Formula  Method  Density [g cm⁻³]  Decomposition energy (negative if stable) [meV/atom]  Cohesive energy per atom [eV/atom]  measured
orthorhombic O₃PbSr  r²SCAN  7.71  -23  4.56  density = 7.828 g/cm³ (perovskite, from unit-cell volume)